1. LaAgCoGe2 (space group I-4m2), (100) surface, 6.3 Å film: DFT (PBEsol) magnetization M 0.02 μB/atom
2. (11-20)-oriented ordered In0.5Al0.5P0.5As0.5 surface (space group R3m), 6.2 Å thick film: PBE+D3(BJ) (remark: doubtful: it includes the strain energy of another functional's geometry) specific surface energy 0.82 J m⁻²
3. B6N3As2P (space group P31m), (10-10) surface, 13.4 Å film: DFT (PBE) specific surface energy -1.10 J m⁻²
4. Sr2ZrSnO6 (space group C2/m): DFT (PBE) effective mass of electrons 0.46 m₀